{"formula": "Hf3WFe8", "sg": "P3m1", "xc": "WC", "density of states within about 0.4 eV of the Fermi energy [states/eV per atom]": 1.192, "spin polarization near the Fermi level [%]": -5.17, "maximum local spin moment [Bohr magnetons]": 1.629}
{"formula": "orthorhombic Al₂GaSb₂As", "sg": "Imm2", "xc": "PBE", "bulk modulus K [GPa]": 52}
{"formula": "trigonal AlGaBN₃", "sg": "P3m1", "case": "at 5 GPa", "xc": "HSE06", "computed bandgap [eV]": 4.1}
{"formula": "monoclinic TiHfS₂Se₂", "sg": "C2", "xc": "PBEsol", "low-frequency dielectric constant": 10}
{"formula": "monoclinic Zn₃CdO₄", "sg": "Cm", "case": "+0.75% biaxial strain in the (001) plane", "xc": "SevenNet-l3i5 (machine-learned potential)", "mean atomic volume [A^3/atom]": 14}
{"formula": "rhombohedral Cd₄MgO₅", "sg": "R3m", "xc": "PBE", "remark": "doubtful: the gap is so narrow that the bands may be crossed or inverted", "computed bandgap [eV]": 0.0}
{"formula": "3C-SiC", "sg": "F-43m", "case": "+2.4% uniaxial strain along [110]", "xc": "HSE06", "computed direct band gap [eV]": 5.787, "measured": "unstrained SiC (cubic, F-43m): smallest direct gap 6.0 eV (300 K)"}
{"formula": "hexagonal CrSr₃N₃", "sg": "P6₃/m", "case": "+1% uniaxial strain along [1-100]", "xc": "PBEsol", "density of states within about 0.4 eV of the Fermi energy [states/eV per atom]": 0.265}